First-principles data

| crystal | case | functional | remark | fraction of reflected electrons that keep their in-plane wavevector | fraction of electrons reflected into another band |
|---|---|---|---|---|---|
| Si-terminated fluorite CoSi2(111) with one surface Si vacancy per cell | cut with its top layer 0.77 Å above the next (Co) layer, 147 Å² surface cell | DFT (r2SCAN) | not checked against measurements | 0.61 | 0.48 |
| CsCl-type RuAl(110) carrying a lone Ta adsorbate in every surface cell | 101 Å² surface cell | DFT (r2SCAN) | not checked against measurements | 0.64 | 0.34 |
| hcp Ru(11-20) roughened by 0.75 monolayer of its own atoms on random lattice sites | mean of 2 samples, 80 Å² surface cell | DFT (r2SCAN) | not checked against measurements | 0.52 | 0.55 |
| fcc Al(100) surface with one Cl adatom per surface cell | 128 Å² surface cell | DFT (r2SCAN) | not checked against measurements | 0.91 | 0.01 |
| Al-terminated θ-CuAl2(110) under a thin melt-quenched Si3N4 layer | layer of 47 atoms per nm², mean of 2 samples, cut with its top layer 1.35 Å above the next (Al) layer, termination variant 1, 163 Å² surface cell | DFT (r2SCAN) | not checked against measurements; a learned potential made the layer | 0.34 | 0.43 |
| Si-terminated MnP-type NiSi(001) under a thin melt-quenched TiN layer | layer of 45 atoms per nm², mean of 2 samples, cut with its top layer 0.59 Å above the next (Ni) layer, 103 Å² surface cell | DFT (r2SCAN) | not checked against measurements; a learned potential made the layer; the bare face reconstructs in this cell; so thin a layer can crystallize, which makes the result depend on the cell | 0.46 | 0.41 |
| face-centred cubic copper (110) with a thin melt-quenched TiN cap layer | layer of 44 atoms per nm², mean of 2 samples, 108 Å² surface cell | DFT (r2SCAN) | not checked against measurements; a learned potential made the layer; so thin a layer can crystallize, which makes the result depend on the cell | 0.27 | 0.00 |
| fcc Cu(111) with one substitutional Sn atom per cell in its top layer | 89 Å² surface cell | DFT (r2SCAN) | not checked against measurements | 0.54 | 0.00 |